Computed values

compound	case	functional	remark	calculated bandgap (counting any defect levels) [eV]
B3 (zinc blende) AlN containing 18.8 at.% substitutional Mg (cation-site basis) and 6.25% compensating V_N (N-site basis)	zero external stress, random alloy modelled by one Al$_{39}$Mg$_{9}$N$_{45}$ SQS	HSE06 on r2SCAN+rVV10 geometries	this method missed its lab check	2.07